According to r2SCAN, monoclinic platinum cobalt nickel silicide (PtCoNi2Si4) (Pm) (remark: doubtful: it includes the strain energy of another functional's geometry) has a ΔE_f of -0.52 eV/atom. According to PBE+U, triclinic barium cobalt vanadium oxide (BaCoV3O10) (P-1) has a ΔE_f of -2.33 eV/atom.